Formula	Space group	System	Functional	Remark	Result
HfZrSe2Te2	#8	-	HSE06+D3(BJ)	-	mean density of states in a window of roughly ±0.2 eV centred on E_F 0.094 states/eV per atom
InTe-II	-	-1% uniaxial strain along [111]	HSE06	-	mean density of states in a window of roughly ±0.2 eV centred on E_F 0.457 states/eV per atom; Fermi velocity averaged over the Fermi surface 9.879 10⁵ m/s; strain energy per atom 0.382 meV per atom; tension-positive uniaxial stress -0.308 GPa
half-Heusler ErPtBi	-	+1% biaxial strain in the (001) plane	HSEsol	-	mean density of states in a window of roughly ±0.2 eV centred on E_F 0.032 states/eV per atom; spin polarisation in the vicinity of the Fermi level -7.12 %; largest local spin magnetic moment μ_spin 3.020 Bohr magnetons
GeSi7C2	#160	at 4 GPa	HSE06	-	mean density of states in a window of roughly ±0.2 eV centred on E_F 0.051 states/eV per atom
BaSrAu4	Immm	-	r2SCAN	-	mean density of states in a window of roughly ±0.2 eV centred on E_F 0.288 states/eV per atom
AgAuCuZn	#47	-	HSE06	-	mean density of states in a window of roughly ±0.2 eV centred on E_F 0.258 states/eV per atom; Fermi velocity averaged over the Fermi surface 11.03 10⁵ m/s
BaCuGaGe2	#119	on the lattice of BaAgGaGe2	r2SCAN	-	mean density of states in a window of roughly ±0.2 eV centred on E_F 0.291 states/eV per atom; direction-averaged Drude plasma frequency 3.000 eV; basal-plane Drude plasma energy ħω_p 3.170 eV; intraband plasma energy for polarisation parallel to the c axis 2.627 eV; orientationally averaged ρλ figure of merit 35.04 10⁻¹⁶ Ω m²; bulk resistivity × MFP, basal plane 32.44 10⁻¹⁶ Ω m²
HfCrAg	#129	on the lattice of HfNbAg	PBEsol	-	mean density of states in a window of roughly ±0.2 eV centred on E_F 0.806 states/eV per atom
WAl	#123	-	rMS-RPBEl	-	mean density of states in a window of roughly ±0.2 eV centred on E_F 0.539 states/eV per atom; Fermi velocity averaged over the Fermi surface 7.759 10⁵ m/s
CaZnSn	#186	at 0.5 GPa	HSE06	-	mean density of states in a window of roughly ±0.2 eV centred on E_F 0.075 states/eV per atom
HfW2Si6	C222	-	HSE06	doubtful: the average over energy may be far from the value at the Fermi level itself, and can even change the other way	mean density of states in a window of roughly ±0.2 eV centred on E_F 0.142 states/eV per atom
BaIr2As2	#139	-	SCAN+rVV10	-	mean density of states in a window of roughly ±0.2 eV centred on E_F 0.514 states/eV per atom